Computed values

Ba₂IrCu (Amm2, orthorhombic) was studied in r2SCAN, where its B_0 equals 34 GPa. Sr₂PtCu (R3m, rhombohedral) was studied in MACE-MPA-0 (machine-learned potential), where its B_0 equals 22 GPa. Within PBEsol, Ag3P (Pmmn) is found to have a B_0 of 114 GPa. CaMgAu2Ga (I-4m2) was studied in PBEsol, where its B_0 equals 72 GPa. Within MACE-MPA-0 (machine-learned potential), HfZrSbN (P-6m2, hexagonal) is found to have a B_0 of 173 GPa. Ca3SeTe2 (P-3m1) was studied in PBEsol, where its B_0 equals 44 GPa. Within LDA, RuPdP (F-43m, cubic) is found to have a B_0 of 250 GPa. Zr6Cr3CuIr2 (Cmmm) was studied in SevenNet-0 (machine-learned potential), where its B_0 equals 183 GPa.